1. Ca1 Sn1 Tl2 in P4/mmm: r²SCAN formation energy from the elements -0.31 eV atom⁻¹
2. Ru2HfAl in Fm-3m: r²SCAN formation energy from the elements -0.81 eV atom⁻¹
3. ordered Ga$_{0.5}$Al$_{0.5}$F$_{3}$ in Imma: r²SCAN ε$_{∞}$ 1.77
4. Br5 La1 Sr1 in P2$_{1}$/m: r²SCAN+rVV10 (remark: without LO-TO splitting) highest-frequency Γ mode without LO–TO splitting 189 1/cm
5. Pd1 Tl2 in I4/mcm: r²SCAN electron-phonon resistivity at room temperature along the direction of highest conductivity 26.29 μΩ-cm, ratio of the resistivity along the least conductive direction to that along the most conductive 1.66, r2SCAN electron-phonon resistivity at 77 K in the Ziman approximation 7.08 μΩ-cm, r2SCAN phonon-limited TCR at room temperature 0.338 % per K, τ$_{Drude}$ (300 K, r2SCAN) 6.2 fs, plasma energy ħω_p (r2SCAN) 5.10 eV
6. P5 S3 Zn1 in P$\bar{1}$: an independent-particle absorption spectrum (r²SCAN+rVV10, shifted to HSE06's gap) birefringence at 589 nm 0.541, n at 589 nm 2.79, calculated blueshift of the optical absorption onset from the electronic band gap 0.06 eV
7. Ge1 Ir2 La1 Si1 in I4mm: r²SCAN magnetization M 0.00 Bohr magnetons per atom
8. Ba1 Ga1 O1 Sb1 in Cmcm: r²SCAN electron effective mass m* 0.15 m₀
9. Br1 Ho1 O1 in P4/nmm: r²SCAN+D4 (remark: 4f moments left out) magnetization M 0.00 Bohr magnetons per atom
10. Cu1 Pt7 Sc4 Zr4 in P$\bar{4}$3m: r²SCAN flat-surface solar absorptance 38 %, quasi-static Q$_{LSPR}$ (−ε$_{1}$/ε$_{2}$) at 633 nm 0.78, reflectance (633 nm) 62 %, visible light transmission (VLT) at 10 nm film thickness 49 %, difference in reflectivity between polarization directions at a wavelength of 633 nm 0 points, second-highest principal plasma energy divided by the highest 1
11. YZnSbTe in P3m1: r²SCAN+rVV10 volume per atom 29.1 A^3/atom
12. α-Sb$_{2}$Te$_{3}$: optB86b-vdW magnetization M 0.00 Bohr magnetons per atom
13. Pt1 Sb1 Si1 in P2$_{1}$3: r²SCAN volumetric mass density 9.70 g cm⁻³, decomposition energy (negative if stable) 134 meV/atom, energy of cohesion 4.68 eV atom⁻¹, density of states at the Fermi level 0.52 per eV per atom
14. Ho3 Mg2 P4 in R$\bar{3}$m: r²SCAN (remark: 4f moments left out) magnetization M 0.00 Bohr magnetons per atom
15. Al2 Pd2 Sr1 in P4/nmm: r²SCAN, for the best-conducting or the mean polarisation lowest plasmon resonance energy (max-conductivity or avg. polarization) 11.84 eV
16. Cu1 In1 O4 Ti1 in R3m: r²SCAN frequency of the highest optical mode at q = 0 neglecting LO–TO splitting 966 1/cm